polar orthorhombic HfO2 (Pca2_1), Ta_Hf–Zr_Hf complex, charge 0, spin 1/2, about C1 symmetry, nucleus: Hf with 7 O at 2.04 to 2.26 Å, 3.38 Å from the atom with the most spin by r2SCAN on HSE06 geometries (remark: the electron may be partly the host's own) → N↑ − N↓ in the atom's Voronoi cell 0.008 electrons
4H-SiC, Mg_Si–O_C complex, 4H polytype, charge +1, spin 1/2, on the hexagonal site of C and the quasi-cubic site of Si, about C1 symmetry, nucleus: C with 3 Si at 1.85 to 1.86 Å and 1 Mg at 2.16 Å, with the most spin by r2SCAN on HSE06 geometries → N↑ − N↓ in the atom's Voronoi cell 0.453 electrons